Q: What does DFT-r2SCAN give for the (1 0 0) facet of FePd6Bi in Fm-3m, No. 225?
A: The E_surf is 1.4 J m⁻².

Q: What does DFT-r2SCAN give for the (001) surface of La6Ir2O in P21/c?
A: The E_surf is 0.8 J m⁻².